crystal, space group, theory, formation energy from the elements [eV/atom]
Zn2HgSe3, I2_12_12_1, r²SCAN+SOC, -0.5